First-principles data

DD-PBE0 predicts that oxygen interstitial in a-InGaZnO$_4$ (at a site where it rests at charge 0 as a peroxide ion, with O bonded to Ga at 1.86 Å, and O bonded to Zn at 2.01 Å, In at 2.15 Å) (remark: a learned potential made the glass; not checked against measurements, and a related check on crystals missed; a single hole may be bound too weakly; one site in one model) has a (-1/0) thermodynamic transition level below the conduction band edge of 0.89 eV, a (-2/-1) thermodynamic transition level below the conduction band edge of 1.78 eV, a (-1/0) thermodynamic transition level above the valence band edge of 2.62 eV and a (-2/-1) thermodynamic transition level above the valence band edge of 1.73 eV.